transition-state theory on HSE06-D3(BJ)//r2SCAN+rVV10 gives the reaction Ru(tmm)(CO)3 → C7H5O3Ru* + H* (by C-H scission, and then H2O leaves to the gas, taking the surface's OH with it; Ru(tmm)(CO)3 = tricarbonyl(trimethylenemethane)ruthenium) on native cobalt oxide, modelled as wurtzite CoO(0001) with 5.7 bridging OH/nm² (A = 1.40 nm², P = 10 Pa) (remark: r2SCAN+rVV10 missed its lab check on sticking probabilities; a lower path may exist; with estimated vibrations) an Arrhenius activation energy of the reaction from the adsorbed state at 250 °C of 0.85 eV, a log10(k/s⁻¹) from the adsorbed state at 250 °C of 4.2, a lg(k<sub>rev</sub>/s⁻¹), T = 250 °C of 8.6 and a log10 γ (γ = reaction probability per collision) at 250 °C of -12.1.
rev-vdW-DF2 gives *CH<sub>3</sub>CH<sub>2</sub>CH<sub>2</sub>CH<sub>2</sub> → *CH<sub>3</sub>CH<sub>2</sub>CH<sub>2</sub>CH + *H on the Al/Ni-terminated NiAl(110) facet (remark: this method missed its lab check) an activation energy (E<sub>a</sub>) relative to the adsorbed reactant state of 0.76 eV.